DFT results

a-InGaZnO₄ (low density, 5.24 g/cc), Zn atom (bonded to 3 O; to 4 O without the defect; 2.47 Å from the defect) at an O vacancy holding one H (charge -1; as H on metal; the missing O was bonded to 2 Ga and 2 Zn; nearest metals Ga at 1.8 Å, Zn at 2.5 Å, Ga at 2.9 Å, In at 3.3 Å and Zn at 3.5 Å) / HSE06 on r²SCAN geometries (remark: such values missed their lab check; a learned potential made the glass; it may ionize in a larger cell; metals trap two of the electrons, and in HSE06 such forms are almost never as stable as charge +1; includes a lasting rearrangement of the glass) / quadrupole coupling C_Q of ⁶⁷Zn: 53.5 MHz